Calculated properties

According to r²SCAN-D4/SMD//B3LYP-D4, water-mediated B–F bond cleavage in aqueous [B(OH)F2–F]⁻ (3 further explicit waters, in pure water, dissociative path) (remark: this method missed its lab check; the change with temperature is unreliable; rough, as its top isn't a saddle) has a log10(k_Eyring/s⁻¹) per bond at 80 °C in pure water of -0.2 and a log10(k_Eyring/s⁻¹) per bond at 160 °C in pure water of 1.1.
According to PBE0-D3(BJ)/SMD//B3LYP-D4, aqueous-phase Si–N bond cleavage by H2O in the silicon nitride model cluster Si(NH2)2(OH)-NH2 (microsolvated by 3 additional waters, in pure water, associative channel) (remark: this method missed its lab check; the change with temperature is unreliable; ωB97M-V's Si-N barriers are far below those from measured etch rates) has a log10(k_Eyring/s⁻¹) per bond at 80 °C in pure water of 4.2 and a log10(k_Eyring/s⁻¹) per bond at 160 °C in pure water of 4.2.
At the LC-ωPBE-D3(BJ)/SMD//B3LYP-D4 level, the Ge–O bond-breaking reaction between the F⁻ ion and Ge(OH)3-OH under aqueous conditions (with 3 extra explicit water molecules and 1 M etchant, via an associative route) (remark: this method missed its lab check; the change with temperature is unreliable) shows a log10(k_Eyring/s⁻¹) per bond at 80 °C with 1 mol/L etchant of -0.4.
According to LC-ωPBE-D3(BJ)/SMD//B3LYP-D4, the aqueous cleavage of the Si-Sb bond of SiH2(OH)-SbH2 (a cluster model of antimony-doped silicon) by HF (with 3 extra explicit water molecules and 1 M etchant, via an associative route) (remark: this method missed its lab check; the change with temperature is unreliable) has a log10(k_Eyring/s⁻¹) per bond at 80 °C with 1 mol/L etchant of 3.5.
At the LC-ωPBE-D3(BJ)/SMD//B3LYP-D4 level, the aqueous oxidation of the Si-Ge bond of SiH(SiH3)2-GeH3 (a cluster model of SiGe) by HO2⁻ (3 further explicit waters, etchant at 1 mol/L, multistep oxidation) (remark: this method missed its lab check; the change with temperature is unreliable; ωB97M-V's barriers for Ge and SiGe are far above those from measured etch rates) shows a log10(k_Eyring/s⁻¹) per bond at 80 °C with 1 mol/L etchant of 0.6.
At the LC-ωPBE-D3(BJ)/SMD//B3LYP-D4 level, the HF-aided reaction of liquid water with SiH2(SiH3)-F (a cluster model of silicon after a halogen etch) that breaks the Si-F bond (with 3 extra explicit water molecules and 1 M etchant, via an associative route) (remark: this method missed its lab check; the change with temperature is unreliable) shows a log10(k_Eyring/s⁻¹) per bond at 80 °C with 1 mol/L etchant of 3.0.
According to r²SCAN-D4/SMD//B3LYP-D4, H2SO5 oxidation of the Si–H bond of the Si model cluster SiH(SiH3)2–H in water (concerted oxidation pathway, 3 extra explicit waters, 1 mol L⁻¹ pre-associated etchant) (remark: this method missed its lab check; the change with temperature is unreliable; B3LYP-D4 and ωB97M-V disagree, so the saddle may be misplaced) has a log10 of the pseudo-first-order Eyring rate constant per bond in s⁻¹ at 80 °C and 1 mol/L preassociated etchant of -0.4 and a log10 of the pseudo-first-order Eyring rate constant per bond in s⁻¹ at 130 °C and 1 mol/L preassociated etchant of 0.3.
According to ωB97M-V/C-PCM//B3LYP-D4, Si–Sn bond cleavage in SiH2(OH)-SnH3 (a cluster model of SiGeSn) by F⁻ in aqueous solution (extra explicit H2O: 3, etchant: 1 mol/L, pathway: direct, no adduct) (remark: this method missed its lab check; the change with temperature is unreliable; a lower path may exist) has a log10(k_Eyring/s⁻¹) per bond at 80 °C with 1 mol/L etchant of 5.7.
At the DLPNO-CCSD(T)/CBS//B3LYP-D4 plus ωB97M-V/SMD solvation level, the cleavage of the Si–N bond of the silicon nitride cluster model Si(NHSiH3)2(NH2)-NH2 by HF in aqueous solution (with 3 extra explicit water molecules and 1 M etchant, via an associative route) (remark: this method missed its lab check; the change with temperature is unreliable; ωB97M-V's Si-N barriers are far below those from measured etch rates) shows a log10(k_Eyring/s⁻¹) per bond at 80 °C with 1 mol/L etchant of 8.5.
According to r²SCAN-D4/SMD//B3LYP-D4, the aqueous cleavage of the Ge-Si bond of GeH2(SiH3)-SiH3 (a cluster model of SiGe) by water (helped by ethylenediamine) (3 further explicit waters, etchant at 1 mol/L, direct path with no adduct) (remark: this method missed its lab check; the change with temperature is unreliable; rough, as its top isn't a saddle; ωB97M-V's barriers for Ge and SiGe are far above those from measured etch rates) has a log10(k_Eyring/s⁻¹) per bond at 80 °C with 1 mol/L etchant of -9.8.
At the ωB97M-V/C-PCM//B3LYP-D4 level, aqueous-phase scission of the indium–oxygen bond in InF2(H2O)-OIn(OH)2(H2O) (a molecular model for In2O3) by the OH⁻ ion (reactants plus 3 explicit H2O, etchant conc. 1 M, hydrolysis route) (remark: this method missed its lab check; the change with temperature is unreliable; the metal has fewer neighbors than in many solids, so may react far more easily than its film; the metal may hold too few waters; ωB97M-V's barriers on metals are below measured ones; forms with a further bridge, which can be much lower, were left out) shows a log10(k_Eyring/s⁻¹) per bond at 80 °C with 1 mol/L etchant of 6.0.
According to PBE0-D3(BJ)/SMD//B3LYP-D4, NH4⁺-assisted Ti–O cleavage by aqueous HF2⁻ in the Ti(OH)3-OTi(OH)3 model of TiO2 (3 extra explicit H2O, [preassociated etchant] = 1 M, via initial coordination of the entering group to the metal) (remark: this method missed its lab check; the change with temperature is unreliable; the metal has fewer neighbors than in many solids, so may react far more easily than its film; the metal may hold too few waters; ωB97M-V's barriers on metals are below measured ones; forms with a further bridge, which can be much lower, were left out) has a log10 of the pseudo-first-order Eyring rate constant per bond in s⁻¹ at 80 °C and 1 mol/L preassociated etchant of 4.7.
According to r²SCAN-D4/SMD//B3LYP-D4, HF2⁻-induced Si–Si bond breaking in water at a SiHF-Si edge position of the H-passivated Si10 cage mimicking Si(100) (with 3 extra explicit water molecules and 1 M etchant, via an associative route) (remark: this method missed its lab check; the change with temperature is unreliable; B3LYP-D4 and ωB97M-V disagree, so the saddle may be misplaced) has a log10(k_Eyring/s⁻¹) per bond at 80 °C with 1 mol/L etchant of 2.3.
According to r²SCAN-D4/SMD//B3LYP-D4, the aqueous cleavage of the Si-F bond of Si(OSiH3)3-F (a cluster model of fluorinated SiO2) by NH3 (with 3 extra explicit water molecules and 1 M etchant, via an associative route) (remark: this method missed its lab check; the change with temperature is unreliable) has a log10(k_Eyring/s⁻¹) per bond at 80 °C with 1 mol/L etchant of -1.8.
According to LC-ωPBE-D3(BJ)/SMD//B3LYP-D4, the aqueous cleavage of the Si-O bond of SiF3-OSi(OH)3 (a cluster model of SiO2) by water (helped by H2SO4) (3 further explicit waters, etchant at 1 mol/L, its parts already together, associative path) (remark: this method missed its lab check; the change with temperature is unreliable) has a log10 of the pseudo-first-order Eyring rate constant per bond in s⁻¹ at 80 °C and 1 mol/L preassociated etchant of 4.2 and a log10 of the pseudo-first-order Eyring rate constant per bond in s⁻¹ at 160 °C and 1 mol/L preassociated etchant of 3.9.
At the PBE0-D3(BJ)/SMD//B3LYP-D4 level, the Ge(OH)3-OSiH3 + OH⁻ reaction (aqueous, Ge-O cleavage, SiGe oxide cluster model) (with 3 extra explicit water molecules and 1 M etchant, via an associative route) (remark: this method missed its lab check; the change with temperature is unreliable) shows a log10(k_Eyring/s⁻¹) per bond at 80 °C with 1 mol/L etchant of 7.7.